Simulation summary

Task: estimate the PBE0 result for TiSr2GeO6 (Fm-3m, cubic).
Answer: calculated smallest valence-to-conduction band separation at the same k-point 5.23 eV, calculated band gap including spin-orbit coupling 5.21 eV, theoretical density 5.74 g cm⁻³ and decomposition energy ΔEd (compound minus competing phases) 30 meV per atom

Q: What does PBE0 give for Ti2O3F2 (Immm, orthorhombic)?
A: The calculated smallest valence-to-conduction band separation at the same k-point is 5.12 eV, the theoretical density is 3.40 g cm⁻³ and the decomposition energy ΔEd (compound minus competing phases) is 23 meV per atom.

Task: estimate the HSE result for In2Cs2O3 (P213, cubic).
Answer: calculated smallest valence-to-conduction band separation at the same k-point 3.65 eV

Task: estimate the HSEsol result for NdWN3 (Pna21) (remark: 4f levels left out).
Answer: calculated smallest valence-to-conduction band separation at the same k-point 1.71 eV and calculated band gap including spin-orbit coupling 1.70 eV

Q: What does HSE give for AlGaF6 (R32, rhombohedral)?
A: The calculated smallest valence-to-conduction band separation at the same k-point is 8.67 eV and the calculated band gap including spin-orbit coupling is 8.66 eV.

Task: estimate the HSE result for KN3H (P1, triclinic).
Answer: calculated smallest valence-to-conduction band separation at the same k-point 4.48 eV

Q: What does HSE give for MoYN3 (C2/c, monoclinic)?
A: The calculated smallest valence-to-conduction band separation at the same k-point is 3.20 eV.

Q: What does r²SCAN give for ThFe4Sb12 (Im-3)?
A: The calculated smallest valence-to-conduction band separation at the same k-point is 0.84 eV.

Q: What does HSE give for AlGaFe4Ta2 (R-3m, rhombohedral)?
A: The calculated smallest valence-to-conduction band separation at the same k-point is 1.98 eV and the calculated band gap including spin-orbit coupling is 1.66 eV.

Task: estimate the HSE result for In2P3N7 (P-421m, tetragonal).
Answer: calculated smallest valence-to-conduction band separation at the same k-point 3.43 eV and calculated band gap including spin-orbit coupling 2.92 eV

Q: What does r2SCAN+rVV10 give for SnCa2SiO4IBr (P-1, triclinic)?
A: The calculated smallest valence-to-conduction band separation at the same k-point is 3.29 eV.

Q: What does r2SCAN+rVV10 give for Zn2CdMgTe4 (I-42m, tetragonal)?
A: The calculated smallest valence-to-conduction band separation at the same k-point is 1.78 eV.